Calculated properties

formula & case & method & remark & mean ICOHP per F-Si bond, added F with 1 Si neighbors [eV] & ⟨ICOBI⟩(F–Si), added F, CN_Si = 1 \\
\hline
α-quartz SiO2(10-10) with 7.6 vicinal silanols per nm², after replacing 2.3 OH per nm² by F & 1.31 nm² cell & r²SCAN+rVV10 & from a provisional projection & -9.04 & 0.67 \\